Calculations on a t-Hf0.5Zr0.5O2 (112) slab in vacuum (P42/nmc, 8 cation layers) (indexed on a 3.6 × 3.6 × 5.2 Å cell, Hf and Zr in alternate planes, with 4 H2O taken up on each face per 37 Å² cell) with LDA on r2SCAN+rVV10 geometries (remark: not checked against measurements; it may have no barrier to the lower form; only metastable) yield an energy relative to the bulk monoclinic (P21/c) phase and free H2O at 0 K of -232.7 meV per cation.